Computed values

Lu11Y5O24 (C2) / r²SCAN / effective hole mass along a direction 13° from the a axis 3.8 m0 / effective mass of holes at 13° to the ab-plane normal 4.2 m0 / hole effective mass along [010] 5.0 m0
As2Se3 (P-3m1, No. 164) / r2SCAN+rVV10 / basal-plane hole effective mass 0.47 m0 / m_h* (∥ c) 0.47 m0
BrF5 (Cmc21) / r2SCAN+rVV10 / m_h* (∥ c) 1.2 m0 / m_h* (∥ a) 2.0 m0 / hole effective mass along [010] 42 m0
Ca2Na3O6Os (C2/m, No. 12) / r²SCAN / effective hole mass along a direction 4° from the a axis 3.3 m0 / effective mass of holes at 4° to the ab-plane normal 13 m0 / hole effective mass along [010] 24 m0
La2O5Si (P21/c, No. 14) / r²SCAN / hole effective mass along [010] 1.6 m0 / effective mass of holes at 3° to the ab-plane normal 2.8 m0 / effective hole mass along a direction 3° from the a axis 7.5 m0
Cl6RbTi2 (C2/m, No. 12) / r2SCAN+U+rVV10 / hole effective mass along [010] 3.2 m0 / effective hole mass along a direction 4° from the a axis 6.9 m0
Cs4Pm3TbSe8 (R-3m) / r2SCAN+rVV10 / basal-plane hole effective mass 0.54 m0 / m_h* (∥ c) 3.5 m0
LaSSe (P21/c, No. 14) / r²SCAN / m_h* (∥ c) 0.11 m0 / hole effective mass along [010] 0.23 m0 / m_h* (∥ a) 14 m0
C13H17N3OS (P-1) / r2SCAN+rVV10 / effective mass of holes at 2° to the b-axis 1.7 m0 / hole effective mass m_h* normal to the (001) plane 29 m0
CuFrNpSe3 (Cmcm, No. 63) / r2SCAN+rVV10 / m_h* (∥ a) 0.73 m0 / m_h* (∥ c) 1.9 m0 / hole effective mass along [010] 29 m0
C40H28CuN2O6 (P-1, No. 2) / r2SCAN+rVV10 / effective hole mass along a direction 8° from the a axis 28 m0
Ba3Ge2Mg (Ibam, No. 72) / r²SCAN / m_h* (∥ c) 0.53 m0 / m_h* (∥ a) 0.66 m0 / hole effective mass along [010] 1.8 m0